DFT results

## HfZrO4 [Pc, No. 7], H_i-Ta_Hf pair, polar orthorhombic phase, Hf and Zr in alternate (001) planes, charge -1, spin 1/2, about C1 symmetry, nucleus: Zr with 7 O at 2.03 to 2.27 Å, 3.42 Å from the atom with the most spin
DFT-HSE06 results
remark: hardly checked against measurements for such a metal; the isotropic part is numerically unsure by about 3 MHz; the isotropic part lacks core polarization
smallest-magnitude principal value of the ⁹¹Zr hyperfine tensor: -8.42 MHz
intermediate-magnitude principal value of the ⁹¹Zr hyperfine tensor: -10.2 MHz
largest-magnitude principal value of the ⁹¹Zr hyperfine tensor: -10.6 MHz

## monoclinic ZrO2 [P21/c, No. 14], Ta_Zr-Cl_O pair, charge +1, spin 1/2, on the O site with 3 Zr at a mean 2.09 Å, about C1 symmetry, nucleus: Zr with 7 O at 2.05 to 2.26 Å, 3.49 Å from the atom with the most spin
DFT-HSE06 results
remark: hardly checked against measurements for such a metal; the isotropic part is numerically unsure by about 3 MHz; the isotropic part lacks core polarization
smallest-magnitude principal value of the ⁹¹Zr hyperfine tensor: -6.82 MHz
intermediate-magnitude principal value of the ⁹¹Zr hyperfine tensor: -8.28 MHz
largest-magnitude principal value of the ⁹¹Zr hyperfine tensor: -8.98 MHz

## zircon-type ZrSiO4, N_O-La_Zr pair, charge 0, spin 1, about Cs symmetry, nucleus: Zr with 7 O at 2.05 to 2.30 Å and 1 N at 2.29 Å, 2.29 Å from the atom with the most spin
DFT-HSE06 results
remark: the ground state is unsure; the isotropic part is numerically unsure by about 3 MHz; the isotropic part lacks core polarization
smallest-magnitude principal value of the ⁹¹Zr hyperfine tensor: 9.10 MHz
intermediate-magnitude principal value of the ⁹¹Zr hyperfine tensor: 9.64 MHz
largest-magnitude principal value of the ⁹¹Zr hyperfine tensor: 11.1 MHz